Formula  System  Theory  Remark  Result
diamond (Fd-3m) with As on 1.56% of the C sites (2.8×10²¹ cm⁻³)  periodic array of neutral dopants, at the undoped r2SCAN lattice, no spin-orbit coupling  r2SCAN  not checked against measurements  E(lowest split CBM level, doped) − E_CBM(undoped) -0.323 eV; CB-edge spectral weight in the lowest split level 49 %; doping-induced shift of the second-lowest level of the split conduction band edge -0.105 eV; CB-edge spectral weight in the 2nd-lowest split level 48 %
3C-SiC (F-43m) with Se on 3.12% of the C sites (1.5×10²¹ cm⁻³)  periodic array of neutral dopants, at the undoped r2SCAN lattice, no spin-orbit coupling  r2SCAN  not checked against measurements  E(lowest split CBM level, doped) − E_CBM(undoped) -0.650 eV; CB-edge spectral weight in the lowest split level 32 %; doping-induced shift of the second-lowest level of the split conduction band edge 0.033 eV; CB-edge spectral weight in the 2nd-lowest split level 66 %
Sb-site-doped AlSb (F-43m) with 5.4×10²⁰ Se atoms per cm³ (3.12% of that sublattice)  without spin-orbit coupling, r2SCAN+rVV10 cell size and shape kept as before doping, periodically spaced neutral dopants  HSE06 on r2SCAN geometries  not checked against measurements; its carriers are neither clearly free nor bound; the conduction band edge is ill-defined  E(lowest split CBM level, doped) − E_CBM(undoped) -0.151 eV; CB-edge spectral weight in the lowest split level 42 %; doping-induced shift of the second-lowest level of the split conduction band edge 0.059 eV; CB-edge spectral weight in the 2nd-lowest split level 56 %
GaAlAs2 (P-4m2) with a substitutional O concentration of 6.8×10²⁰/cm³ (3.12% of As lattice sites)  ordered alloy, neutral dopants (periodic supercell), pristine r2SCAN lattice, site symmetry C_s, spin-orbit coupling excluded  TASK on r2SCAN geometries  not checked against measurements; another form is close in energy, and other methods may prefer it  ΔE on doping (lowest sublevel of the split CB edge, majority spin) -1.315 eV; percentage spectral weight in the lowest-lying majority-spin level of the split conduction band bottom 9 %; doping-induced shift of the second-lowest majority-spin CBM sublevel -0.133 eV; second-lowest split CB-edge level spectral weight, majority spin 27 %; shift upon doping of the third-lowest split CB-edge level, spin-majority 0.098 eV; share of spectral weight in the third-lowest sublevel of the split CBM, majority spin 28 %